DFT results

formula; space group; theory; result
MgScNO; P4/mmm; SevenNet-l3i5 (machine-learned potential); "C44 116.2 GPa; isotropic Poisson ratio (VRH) 0.221; vL (polycrystal) 9.116 km s⁻¹; vt (polycrystal) 5.457 km s⁻¹; elastic-constant Debye temperature TD 814.6 K"
Cs2SnCl2I2; I4/mmm; SevenNet-l3i5 (machine-learned potential); "C44 0.92 GPa; isotropic Poisson ratio (VRH) 0.356"
Li2AcBS4; I-42m; PET-MAD-S 1.6 (machine-learned potential); "C44 34.28 GPa; isotropic Poisson ratio (VRH) 0.260; vL (polycrystal) 5.204 km s⁻¹; vt (polycrystal) 2.964 km s⁻¹; elastic-constant Debye temperature TD 367.7 K"
CoCu8; I4/mmm; MEAM (force field); "C44 79.18 GPa; isotropic Poisson ratio (VRH) 0.337; vL (polycrystal) 4.977 km s⁻¹; vt (polycrystal) 2.471 km s⁻¹; elastic-constant Debye temperature TD 362.7 K"